Simulation summary

NbZrB3 (space group Cmcm, orthorhombic)
functional: r2SCAN
elongation of the equilibrium morphology: 1.03
flatness of the equilibrium crystal habit: 1.01
percentage of total facet area from the dominant form in the equilibrium morphology: 35 %
Wulff-averaged surface energy: 3.094 J m-2
E_form (5 nm NP): -0.689 eV atom⁻¹
sphericity of the Wulff shape: 0.94

Zr2Rh3Pd3 (space group Pmmm)
functional: r2SCAN
elongation of the equilibrium morphology: 1
flatness of the equilibrium crystal habit: 1.04
percentage of total facet area from the dominant form in the equilibrium morphology: 33 %
Wulff-averaged surface energy: 2.151 J m-2
E_form (5 nm NP): -0.495 eV atom⁻¹
sphericity of the Wulff shape: 0.96

PbHgBa (space group C2/m, monoclinic)
functional: r2SCAN+rVV10
elongation of the equilibrium morphology: 1.1
flatness of the equilibrium crystal habit: 1.074
percentage of total facet area from the dominant form in the equilibrium morphology: 22 %
Wulff-averaged surface energy: 0.63 J m-2
E_form (5 nm NP): -0.491 eV atom⁻¹
sphericity of the Wulff shape: 0.94

Hf2AuSb3 (space group P-4m2)
functional: r2SCAN
elongation of the equilibrium morphology: 1
flatness of the equilibrium crystal habit: 1.12
Wulff-averaged surface energy: 0.89 J m-2
E_form (5 nm NP): -0.305 eV atom⁻¹
sphericity of the Wulff shape: 0.91